Simulation summary

According to rev-vdW-DF2, (CH3)2NNH2 on acac-precovered Ru(0001) (2.5 acac/nm²) (1.59 nm² cell, acac: acetylacetonate) has a minimum bond length from adsorbed-species nitrogen to surface ruthenium of 2.19 Å, a maximum C–N bond distance in the adsorbate of 1.48 Å and a N–N bond distance in the adsorbate of 1.48 Å.